First-principles data

Compound; Symmetry; Theory; Remark; Result
Sn4SbTe7; P-3m1; r2SCAN+rVV10; -; "nearest-neighbour Sn–Te distance 2.95 angstrom; nearest-neighbour Sb–Te distance 3.07 angstrom"
intermetallic Y6Mg5In; Cmmm; r2SCAN meta-GGA; -; "nearest-neighbour Y–Mg distance 3.25 angstrom; nearest-neighbour Y–In distance 3.28 angstrom"
KAg2IrBr8; P-1; r2SCAN+rVV10; -; "nearest-neighbour Ir–Br distance 2.48 angstrom; nearest-neighbour Ag–Br distance 2.57 angstrom; nearest-neighbour K–Br distance 3.17 angstrom"
C16H20N10O4S2Zn; P-1; r2SCAN+rVV10; -; "nearest-neighbour C–S distance 1.63 angstrom; nearest-neighbour Zn–N distance 2.08 angstrom"
ordered Ta0.25Nb0.75V2; P3m1; r2SCAN meta-GGA; -; "NN V–V separation 2.50 angstrom; nearest-neighbour Nb–V distance 2.89 angstrom; nearest-neighbour Ta–V distance 2.90 angstrom"
gallium tin telluride Ga2SnTe; I-42d; r2SCAN+rVV10; -; "nearest-neighbour Ga–Sn distance 2.61 angstrom; nearest-neighbour Ga–Te distance 2.74 angstrom"
plutonium dioxide; Fm-3m; r2SCAN+U; -; nearest-neighbour Pu–O distance 2.34 angstrom
NdSb5O12; R-3m; r2SCAN meta-GGA; -; "nearest-neighbour Sb–O distance 1.98 angstrom; nearest-neighbour Nd–O distance 2.66 angstrom"
sodium barium copper fluoride Na4BaCu3F12; Im-3; r2SCAN+U; -; "nearest-neighbour Cu–F distance 1.90 angstrom; nearest-neighbour Na–F distance 2.22 angstrom; nearest-neighbour Ba–F distance 2.89 angstrom"
intermetallic Zr4Rh3Ir; I4/mmm; r2SCAN meta-GGA; -; "nearest-neighbour Zr–Rh distance 2.78 angstrom; nearest-neighbour Zr–Ir distance 2.84 angstrom"
BaIrO2; Cmcm; r2SCAN meta-GGA; -; "nearest-neighbour Ir–O distance 2.03 angstrom; nearest-neighbour Ba–O distance 2.73 angstrom"
Ti3GeC; Cmcm; r2SCAN meta-GGA; -; "nearest-neighbour Ti–C distance 2.12 angstrom; nearest-neighbour Ti–Ge distance 2.65 angstrom"
NiZr4P6O24; Pc; r2SCAN+U; -; "nearest-neighbour P–O distance 1.51 angstrom; nearest-neighbour Ni–O distance 1.97 angstrom; nearest-neighbour Zr–O distance 1.99 angstrom"
erbium manganese silicide ErMn2Si2; I4/mmm; r2SCAN meta-GGA; -; "nearest-neighbour Mn–Si distance 2.38 angstrom; nearest-neighbour Er–Si distance 2.99 angstrom"
cesium silver neptunium oxide Cs2AgNpO6; I4/mmm; r2SCAN meta-GGA; Its Ag is formally divalent, but has no moment here. Opposed spins weren't tried, and may lie lower and have a far wider gap, so this state and its values may be false; "nearest-neighbour Np–O distance 1.85 angstrom; nearest-neighbour Ag–O distance 2.01 angstrom; nearest-neighbour Cs–O distance 3.01 angstrom"
barium zirconium tantalum sulfide Ba2ZrTaS6; P21/c; r2SCAN meta-GGA; -; "nearest-neighbour Ta–S distance 2.44 angstrom; nearest-neighbour Zr–S distance 2.54 angstrom; nearest-neighbour Ba–S distance 3.21 angstrom"